Simulation summary

nitrogen substituting for oxygen in amorphous indium zinc oxide with In:Zn = 1:5, at an O site originally bonded to Zn at 1.93 Å, Zn at 1.99 Å, Zn at 2.04 Å, Zn at 2.07 Å, Fermi level at the conduction band minimum, against ½N2 and ½O2 by r²SCAN (remark: a learned potential made the glass; not checked against measurements, and a related check on crystals missed; a single hole may be bound too weakly; one site in one model) → energy of formation for charge state 0 4.71 eV
HfO₂ (space group #29), substitutional Si impurity at the Hf site (Si_{Hf}), charge +1, spin 1/2, about C1 symmetry, nucleus: Hf with 7 O at 2.04 to 2.32 Å, 3.54 Å from the atom with the most spin by r2SCAN on HSE06 geometries (remark: the electron may be partly the host's own) → spin-up minus spin-down electron count in the atom's Voronoi cell -0.002 electrons
the reaction cyclo[CCCHCHCHCH]* → cyclo[CCCCHCHCH]* + H* on Al-terminated RuAl(100) by rev-vdW-DF2 → d(C–H) at the transition state for the bond being cleaved 1.47 Å, absolute value of the transition-state imaginary frequency, frozen slab 1266 1/cm, net Bader charge of the adsorbate at the transition state -2.05 e, zero-point energy correction to the forward activation energy -0.19 eV
dissociative electron capture by gaseous SiH₂(NCO) to form the SiH₂⁻ anion and neutral NCO by r2SCAN-D4//ωB97X-D3(BJ) (remark: not checked against measurements) → thermodynamic energy threshold E_thr at 0 K 2.88 eV
dissociation of gaseous AlCl(NCO)⁻ into AlCl and NCO⁻ by ωB97M-V//ωB97X-D3(BJ) (remark: not checked against measurements) → fragmentation energy at 0 K 1.91 eV
bare CoSi₂(111) slab whose topmost trilayer is Si–Co–Si, Cl atom (in BCl2; bonded to B) of reacted BCl3 (split into BCl2 (on Co and Si) and Cl (on Co and Si)), coverage 0.91 per nm² by r2SCAN+rVV10 (remark: other products may be lower) → chlorine–boron bond length 1.78 Å, vertical offset Δz from the highest non-H atom of the pre-adsorption surface 2.7 Å
a-TiO₂ (4.1 OH/nm²), reaction HfCp2Me2 → Hf(C5H5)2Me* + Me* (HfCp2Me2 = bis(cyclopentadienyl)dimethylhafnium), 1.46 nm² cell by r2SCAN+rVV10 (remark: not checked against measurements; one patch of a glass that a learned potential made) → ΔE_rxn (separated reactants → adsorbed products) -1.45 eV
H_i point defect near the interface of a-Al₂O₃ on a-SiO₂, 3.5 Å into the amorphous SiO2 from interface 2, bonded to 1 O at charge +1, bonded to 2 Al at charge -1 by HSE06 (remark: one site in one model; not converged with the cell's size; its depth differs with its charge; this method missed its lab check) → thermodynamic charge-state transition energy (+1/-1) measured from the valence band top of amorphous Al₂O₃ 3.69 eV, EC − Et (+1/-1, a-Al₂O₃) 1.74 eV, thermodynamic charge-state transition energy (+1/-1) measured from the valence band top of amorphous SiO₂ 4.18 eV, EC − Et (+1/-1, a-SiO₂) 3.29 eV
the gas-phase dissociative ionization e⁻ + Mg(OH)(OtBu) → Mg(OtBu)⁺ (rearranged) + OH + 2 e⁻ by ωB97M-V//ωB97X-D3(BJ) (remark: not checked against measurements) → thermodynamic energy threshold E_thr at 0 K 11.66 eV
one Al atom on a free-standing GaSe monolayer missing one Se atom from its upper face by rev-vdW-DF2 on r2SCAN+rVV10 geometries (remark: the same calculation in r2SCAN+rVV10 missed its lab check; a lower state that displaces an atom of the sheet isn't counted) → E_bind at the most favourable binding site, free-atom reference, positive when bound 2.32 eV, energy at the most stable site relative to an adatom on the pristine sheet -1.33 eV
one Ru atom on free-standing monolayer h-BN with a six-atom hole (one ring) whose 6 rim atoms each carry one H by RPBE on r2SCAN+rVV10 geometries (remark: not checked against measurements; a lower site may be missing; the atom pulls one of the sheet's from its place; a trap on the path costs more to leave; leaving the opening costs more) → trans-sheet penetration energy barrier measured from the as-landed position 0.36 eV
bare Pnma-NiSi(010) (shortest cell edge along b), Cl atom (in BCl2; bonded to B, and to Ni of the surface) of reacted BCl3 (split into BCl2 (on Ni and Si) and Cl (on Si)), coverage 0.89 per nm² by r2SCAN ΔSCF on r2SCAN+rVV10 geometries (remark: not checked against measurements; the thin slab distorts; the surface is metastable, as it has a lower form; other products may be lower) → Cl 2p3/2 core-electron binding energy shift (ΔCEBE) relative to Cl bound to B in an isolated BCl₃ molecule once the adsorbate-free substrate's work function is added -3.55 eV, Cl 2p3/2 binding-energy shift excluding final-state relaxation, relative to Cl bound to B in gaseous BCl₃ and aligned to the vacuum level by adding the adsorbate-free work function -0.47 eV, screening term in ΔEB(Cl 2p3/2) relative to B-bound Cl in BCl₃(g), with the adsorbate-free work function φ added to the Fermi-referenced EB -3.08 eV
clean ruthenium (0001) surface, reaction aniline → NHPh* + H* (by N-H scission), 1.01 nm² cell, gas at 10 Pa by transition-state theory on rev-vdW-DF2//r2SCAN+rVV10 (remark: this method missed its lab check on sticking probabilities; with estimated vibrations) → Arrhenius activation energy referenced to the adsorbed state at 250 °C 0.73 eV, base-10 logarithm of the unimolecular rate constant from the adsorbed state in s⁻¹ at 250 °C 6.3, common logarithm of the rate coefficient for the reverse process (per second) at 250 °C 5.2, log10 of the reaction probability per surface collision at 250 °C 0.0
β-Si₃N₄(0001) surface terminated with 6.0 NH₂ and 6.0 NH per nm², band of the umbrella of CH3 bonded to N (4 modes per cell) at the reacting site after the step N-H* + HfCp(NMe2)3 → N-Hf(C5H5)(NMe2)2* + HNMe2, 1.5 nm² cell by r2SCAN+rVV10 (remark: such values missed their lab check in r2SCAN+rVV10; the product may have lower forms) → ω_harm (lowest mode of the band) 1419 1/cm, harmonic wave number of the uppermost mode in the band 1447 1/cm
gas-phase dissociative electron attachment e⁻ + GaBr3(NHMe2) → GaBr3⁻ + HNMe2 by PBE0-D3(BJ)//ωB97X-D3(BJ) (remark: not checked against measurements) → thermodynamic energy threshold E_thr at 0 K -0.53 eV
a-InGaZnO (In:Ga:Zn = 1:3:2), Zn atom (bonded to 4 O; 2.35 Å from the defect) at interstitial H (charge +1; as a hydroxyl; nearest metals Zn at 2.2 Å, Zn at 2.4 Å, Ga at 2.4 Å, Zn at 2.5 Å and Zn at 2.5 Å) by LAK on r2SCAN geometries (remark: such values missed their lab check; a learned potential made the glass) → electric quadrupole interaction constant C_Q(⁶⁷Zn) -6.8 MHz